First-principles data

## pristine Cu(100), N atom (in N2; bonded to N) of reacted N2O (split into N2 (on Cu) and O (on Cu)), adsorbed at an areal density of 0.99/nm²
r²SCAN+rVV10 results
remark: other products may be lower
nitrogen–nitrogen bond length: 1.10 Å
height z (z = 0 at the top heavy atom of the adsorbate-free surface): 3.2 Å

## wurtzite aluminum nitride, interstitial nitrogen, charge state -1, Cs symmetry
RPBE at r²SCAN's lattice results
N–N bond length at the defect: 1.512 Å

## hexagonal La2O3 (P-3m1), N on O's site next to N on O's site, charge +4, at a 4-fold site of O, Ci but nearly C2h symmetry
PBEsol at r²SCAN's lattice results
N–N bond length at the defect: 1.126 Å